According to DFT (r2SCAN), the prismatic-plane stacking fault on (11-20) in InP (space group P63mc) (R = 1/2[1-101], 29 Å between successive fault planes) (remark: not checked against measurements; a shift away from the gap comes only from the repetition) has a theoretical band gap reduction of 0.048 eV, a ΔE_v relative to the perfect crystal of 0.055 eV and a ΔE_c relative to the perfect crystal (positive = higher in energy) of 0.007 eV.
According to DFT (r2SCAN), the (111) coherent twin boundary in AlAs (space group F-43m) (rotation twin, 3% tensile strain normal to the plane, including the work done against that constant stress, repeat distance 34 Å) (remark: not checked against measurements; a shift away from the gap comes only from the repetition) has a theoretical band gap reduction of -0.042 eV, a ΔE_v relative to the perfect crystal of 0.010 eV and a ΔE_c relative to the perfect crystal (positive = higher in energy) of 0.052 eV.
At the DFT (r2SCAN) level, the (111) intrinsic stacking fault in SiC (space group F-43m) (normal strain of +3% across the plane (positive = tensile), σ_⊥ held at the resulting value and its work included, one per 52 Å in a periodic cell) (remark: not checked against measurements; a shift away from the gap comes only from the repetition; not converged with the faults' spacing) shows a theoretical band gap reduction of 0.012 eV, a ΔE_v relative to the perfect crystal of 0.046 eV and a ΔE_c relative to the perfect crystal (positive = higher in energy) of 0.034 eV.
At the TASK on r²SCAN geometries level, the deformation-type intrinsic stacking fault (I2) on (0001) in BeO (space group P63mc) (spacing between periodic images d = 48 Å) (remark: not checked against measurements) shows a theoretical band gap reduction of 0.074 eV, a ΔE_v relative to the perfect crystal of 0.025 eV and a ΔE_c relative to the perfect crystal (positive = higher in energy) of -0.049 eV.
At the HSE06 on r²SCAN geometries level, the hexagonal stacking inclusion, four layers thick, on (111) in CdTe (space group F-43m) (two interfaces together, periodic repeat of 61 Å) (remark: not checked against measurements; a shift away from the gap comes only from the repetition) shows a theoretical band gap reduction of -0.005 eV, a ΔE_v relative to the perfect crystal of 0.006 eV and a ΔE_c relative to the perfect crystal (positive = higher in energy) of 0.011 eV.